DFT results

Compound	Symmetry	System	Method	Remark	Result	measured
CsPdO6Br	P312	on the lattice of CsPdO6I	PBEsol	-	lowest ω_opt(Γ) (< 0 if imaginary) 46.08 cm^-1	-
Ag1 Mg1 Ni1 Sc1	F-43m	-	LDA	-	electronic density of states near the Fermi level (within about 0.2 eV) 0.714 states/eV per atom; Fermi velocity averaged over the Fermi surface 5.232 10⁵ m/s	-
CsInSe2	I-4m2	-	LDA	-	atomic volume 30.6 A^3/atom	-
Sc2In2GaN5	R-3m	-	r2SCAN	-	atomic volume 11.5 A^3/atom	-
Hg1 S2 Se2 Zn3	Amm2	-	GLLB-SC	-	mh* (harmonic average over directions) 0.292 mₑ	-
SnPtS3Te	P3m1	-	LDA	-	electronic density of states near the Fermi level (within about 0.2 eV) 0.287 states/eV per atom	-
Au2 Ba1 Ga2	I4/mmm	uniaxial [001] strain of +0.75%	r2SCAN	-	electronic density of states near the Fermi level (within about 0.2 eV) 0.530 states/eV per atom; strain energy 0.190 meV/atom; applied uniaxial stress (σ > 0 for tension) 0.303 GPa	-
tin diselenide (SnSe2)	I-42d	-	PBEsol	-	calculated electronic band gap 0.99 eV	SnSe2 (CdI2 type (C6), P-3m1): band gap = 1.0 eV (indirect)
Cd1 Sr1 Zn1	P4/nmm	-	r2SCAN	-	electronic density of states near the Fermi level (within about 0.2 eV) 0.635 states/eV per atom	-
Li1 O4 Rb1 W1	I-4	uniaxial ε_[001] = -3.6%, ε⊥ = 0	HSE06	-	lowest ω_opt(Γ) (< 0 if imaginary) 78.23 cm^-1	-
S2 Se2 Sn1 Ti1	Pm	-	rVV10	-	atomic volume 23.9 A^3/atom	-
magnesium hexafluorostannate (MgSnF6)	Fm-3m	-	LDA	-	lowest ω_opt(Γ) (< 0 if imaginary) -89.90 cm^-1	-
Rh2 Ru1 Ta1	P4/mmm	-	r2SCAN	-	electronic density of states near the Fermi level (within about 0.2 eV) 0.741 states/eV per atom; Fermi velocity averaged over the Fermi surface 4.868 10⁵ m/s	-
Cu1 La1 Y2	P4/mmm	-	TM	-	enthalpy of formation -0.04 eV/atom	-
Ag2 Sr1 Zn2	I4/mmm	-	PBEsol	-	lowest ω_opt(Γ) (< 0 if imaginary) 49.44 cm^-1	-
Ge4 S1 Se4 Sn1	R3m	uniaxial [1-100] strain of +1.5%	PBEsol	without LO-TO splitting	highest Γ-point phonon frequency 229 cm^-1	-
N2 S1 Sn1 Y4	P-6m2	-	HSEsol	-	atomic volume 18.7 A^3/atom	-
Sn2GeSi7	R3m	-	HSE12s+SOC	-	calculated direct band gap 0.667 eV	-
Fe5 Ir1	Cmmm	-	PBEsol+SOC	-	calculated electronic band gap 0.00 eV	-
Zr2InAl	P4/mmm	-	HSE06	-	elastic tensor component C13 65.06 GPa; elastic tensor component C33 169.0 GPa; elastic tensor component C44 84.18 GPa; Voigt-Reuss-Hill Poisson ratio ν_VRH 0.262; polycrystalline longitudinal sound velocity 5.253 km/s; transverse sound velocity vt of the polycrystalline aggregate 2.983 km/s	-
Cd1 Mg1 O3 Zn1	P1	-	DD-r²SCANH	-	calculated direct band gap 3.085 eV	-
In2Ga4TeS3Se2	Cm	-	rVV10	-	Voigt–Reuss–Hill shear modulus 12.16 GPa; modulus of elasticity (Hill average) 31.60 GPa; Γ-point frequency of the computational cell's topmost phonon branch 310.2 cm^-1; ΔH_mix relative to InGa2Te2Se (Cm) and InGa2S2Se (Cm) 4.510 meV/atom; Voigt-Reuss-Hill Poisson ratio ν_VRH 0.300; mh* (harmonic average over directions) 0.540 mₑ	-
MgHfPdIn	F-43m	-	PBEsol	-	lowest ω_opt(Γ) (< 0 if imaginary) 72.82 cm^-1	-
Hg1 Na2 S4 Si1	I-42m	at the lattice parameters of Na2HgSiSe4	LDA	-	calculated direct band gap 1.330 eV	-
As1 Cs2 P1 Si1	Ima2	-	PBEsol+D3(BJ)	-	atomic volume 31.3 A^3/atom	-
Rh2As	Fm-3m	-	PBEsol	-	atomic volume 15.1 A^3/atom	-
Ca1 I6 Mg1 Rb2	Pm	-	rVV10	-	conduction-band effective mass 0.35 mₑ	-
ZnInAsSe	R3m	-	r2SCAN	-	atomic volume 25.8 A^3/atom	-
V2Ag5Au3	Amm2	-	PBEsol	doubtful	compression modulus 139 GPa	-
BaC2N2Se2	C2/c	-	r2SCAN	-	atomic volume 23.5 A^3/atom	-
Ag1 As1 Y1	P63/mmc	-	WC	-	enthalpy of formation -0.73 eV/atom	-
Al1 B2 Ga1 P4	Pm	ε_biax = -2.4% in the (100) plane, all other strains zero	MACE-MPA-0 (machine-learned potential)	-	strain energy 13.28 meV/atom; mean biaxial stress (tension positive) -5.937 GPa	-